First-principles data

formula & space group & system & functional & remark & result \\
\hline
BaAg6Ge2 & P4/mmm & (113) surface & r2SCAN+rVV10 & - & E$_{vac}$ − E$_F$ 3.74 eV \\
Hf$_2$ZrN$_4$ (hafnium zirconium nitride) & Cmcm, no. 63 & - & r2SCAN+rVV10 & - & average volume per atom 11.9 A^3/atom \\
tetragonal PbTiO$_3$ & P4mm, no. 99 & gap: HSE06, wavelength: 248, period: 100, width: 30, height: 150 & PBEsol with the gap of HSE06, with independent particles & - & real part of the film's complex refractive index at 248 nm 3.58; extinction coefficient κ of the film at a wavelength of 248 nm 0.84 \\
Sc$_3$Se$_3$S & Pm-3m, no. 221 & - & r2SCAN+rVV10 & - & magnetic moment 0.00 μB/atom \\
Tb$_4$GeTe$_3$ & Cmmm, no. 65 & - & r2SCAN & - & photon-energy span of the hyperbolic band 0.00 eV; chroma 4; CIE 1976 lightness (L*) 62; a* (+ red, − green) -1; b* 4; smallest eigenvalue of the plasma frequency tensor 3.49 eV \\
Bi$_2$TiO$_5$ (bismuth titanium oxide) & Cmc2$_1$, no. 36 & - & PBE0 & - & formation enthalpy -1.94 eV/atom \\
Zr$_2$CN & R-3m, no. 166 & - & r2SCAN & - & second-largest principal plasma energy ħω_p as a fraction of the largest 0.97; flat-surface solar absorptance 44 %; luminous transmittance in daylight (10 nm film) 67 %; negative of the ratio of the real to the imaginary part of the permittivity at 800 nm 1.508; optical reflectivity at a wavelength of 800 nm 69 %; reflectance contrast between polarisations at 800 nm 10 points \\
Sr$_2$GaSbO$_6$ & R-3, no. 148 & temperature: 300 & Boltzmann equation in r2SCAN & - & orientation-averaged phonon thermal conductivity at room temperature from r²SCAN Boltzmann transport calculations 2.71 W/(m K); r2SCAN phonon thermal conductivity κ$_{ph}$ in the direction of poorest heat conduction at room temperature 2.57 W/(m K); κ$_L$,max/κ$_L$,min at room temperature (r2SCAN, BTE) 1.16; mean relative phonon linewidth at room temperature (BTE, r2SCAN) 3.86 %; fraction of the phonon thermal conductivity carried by interband tunneling at room temperature (r2SCAN BTE) 19.82 % \\
HgZnO2 & R-3m & - & r2SCAN & - & theoretical smallest direct gap 1.11 eV \\
stannite-type Cu$_2$CdSnSe$_4$ & - & - & r2SCAN+rVV10 & - & magnetic moment 0.00 μB/atom \\
Sr4V3O10 & I4/mmm & - & r2SCAN, from the optical spectrum & - & Drude plasma frequency 2.49 eV \\
TaMnP (tantalum manganese phosphide) & Pnma, no. 62 & - & r2SCAN & - & highest magnetic moment on any atom 2.31 μB; volume magnetization μ$_{0M}$ 0.00 T; abs(P(E$_F$)) 0.00 %; FM stabilisation energy against the most favourable competing order -114 meV per magnetic atom \\
Hf-Co-Sn compound HfCoSn & P-62m, no. 189 & - & r2SCAN+DMFT at 600 K with a fixed double counting & with mostly assumed scattering & κ$_e$(600 K) from paramagnetic DMFT 10.4 W/(m K) \\
Cd(VO)$_2$(PO$_4$)$_2$ & Fdd2, no. 43 & - & r2SCAN+U & - & formation enthalpy -2.40 eV/atom \\
Ta-Mn-Ni compound TaMn$_3$Ni$_{12}$ & Im-3m, no. 229 & - & r2SCAN & - & magnetic moment 1.04 μB/atom \\
Pd2GaTe & Pmmn & - & r2SCAN, for the best-conducting or the mean polarisation & above a zero of ε1 at 2.49 eV that is too damped to count & E$_{pl}$ of the lowest plasmon mode (best-conducting or average polarization) 16.15 eV \\